Simulation summary

Task: estimate the r²SCAN with HSE06 band edges result for a Ti self-interstitial in cubic Sr6TiO8 [No. 225] (remark: further charges may be stable).
Answer: zero phonon line (hole capture at charge +3) 2.38 eV, relaxation energy (hole capture at charge +3) 1.08 eV, mean phonon energy (hole capture at charge +3) 59 meV, lower bound on the Huang Rhys factor (hole capture at charge +3) 18.3, classical barrier to nonradiative capture (hole capture at charge +3) 0.39 eV and emission peak if radiative (hole capture at charge +3) 1.30 eV

Task: estimate the r²SCAN+rVV10 result for a (150)-oriented surface of orthorhombic Sr3Bi2O [No. 63] (O-terminated, with Bi beneath).
Answer: surface energy 0.6 J/m2

Task: estimate the r²SCAN with HSE06 band edges result for interstitial Li in β-Ga2O3 [C2/m].
Answer: transition level below conduction band (+1/0) 0.03 eV

Q: What does r2SCAN give for a (101)-oriented surface of anti-Ruddlesden-Popper Ca4P2O (Ca-terminated, with P beneath, from the bulk band edges)?
A: The ionization potential is 3.0 eV.